WCrCN [I-4m2] by PBEsol => enthalpy of formation -0.1 eV/atom
PbGe3 [P3m1] by PBEsol => mass density 6.545 g cm⁻³, mean nearest-neighbor separation 2.547 Å, unit cell dimension a 4.204 Å, lattice constant c 21.13 Å, ⟨d⟩ from the Pb site to its 4 NNs 2.678 Å
IrAuZn2Ge2 [R3m] by PBE => D(E) averaged from about 0.2 eV below to about 0.2 eV above E_F 0.402 states/eV per atom
rutile iron difluoride [P42/mnm], (001) plane strained biaxially by +1% by PBEsol => theoretical band gap 0.2 eV
BaLa2ZrO6 [P21/c], -3% uniaxial deformation along [010] by PBEsol (remark: doubtful) => hole effective mass m_h* harmonically averaged over directions 3.008 m_0
BaPt5 [P6/mmm] by rSCAN => D(E) averaged from about 0.2 eV below to about 0.2 eV above E_F 0.582 states/eV per atom
Sr2ZrSnO6 [I4/m] by PBEsol (remark: without LO-TO splitting) => highest-frequency Γ mode without LO–TO splitting 778 1/cm
Ga4TeSeS2 [Fmm2], -1.5% uniaxial strain along [001] by LDA => theoretical band gap 0.0 eV
ZrSiC2 [P3m1] by PBEsol => enthalpy of formation 0.0 eV/atom
ScBiNi2O6 [C2] by PBE+U => average volume per atom 11 Å³ per atom
Ta2NbMoC4 [Cm], (001) plane strained biaxially by +1.6% by PBE => D(E) averaged from about 0.2 eV below to about 0.2 eV above E_F 0.324 states/eV per atom, energy relative to the unstrained structure 10.87 meV/atom, mean biaxial stress (tension positive) 10.16 GPa
zinc-blende SiGe [F-43m] by LDA => average volume per atom 21 Å³ per atom